First-principles data

zinc indium tin nitride ZnIn$_{2}$SnN$_{4}$ (Pm)
functional: PET-MAD-S 1.6 (machine-learned potential)
VRH shear modulus G: 58.87 GPa
Hill-averaged Young's modulus: 154.7 GPa
Poisson's ratio (Voigt–Reuss–Hill average): 0.314
longitudinal sound velocity v$_{l}$ (polycrystalline): 5.699 km s⁻¹
isotropic aggregate V$_{S}$: 2.967 km s⁻¹
Debye temperature Θ$_{D}$ from the average sound velocity: 404.6 K

intermetallic Nb$_{4}$ZrFe$_{5}$ (P4/mmm), at 6 GPa
functional: HSE06
net magnetic moment μ: 0.64 μB per atom

intermetallic MoNi$_{7}$ (Fm$\bar{3}$m)
functional: SevenNet-0 (machine-learned potential)
atomic volume: 11.5 A^3/atom

scandium disilicide (P6/mmm)
functional: HSE06
calculated band gap E$_{g}$: 0.00 eV

AlB$_{3}$P$_{3}$As (Cm)
functional: LAK
remark: doubtful
effective mass of electrons: 0.37 m_0

Li2CuTaSe2S2 (Fmm2)
functional: PET-MAD-S 1.6 (machine-learned potential)
atomic volume: 22.0 A^3/atom

neodymium iron cobalt oxide Nd$_{2}$FeCoO$_{6}$ (P4/mmm), at 15 GPa
functional: PBEsol
relative volume variation: -6.468 %

ZrHf4Co (P4/mmm)
functional: HSE06
density of states within about 0.2 eV of the Fermi energy: 0.809 states/eV per atom

stannite ZnCu$_{2}$SiTe$_{4}$
functional: LDA
calculated minimum direct band gap: 0.154 eV
lab value: band gap = 1.47 eV (stannite, 300 K, direct)

intermetallic Mn$_{2}$CuIn$_{3}$ (P4/mmm)
functional: PBEsol+DMFT
maximum PM-phase persistent d-shell moment: 3.533 μB
largest unscreened (instantaneous) d-shell local moment: 3.671 μB

PbVO2H (P4/mmm)
functional: PBEsol
net magnetic moment μ: 0.00 μB per atom

MnCo3Al2 (P-3m1), -1.5% uniaxial strain along [0001]
functional: PBEsol+DMFT
maximum PM-phase persistent d-shell moment: 3.198 μB
largest unscreened (instantaneous) d-shell local moment: 3.428 μB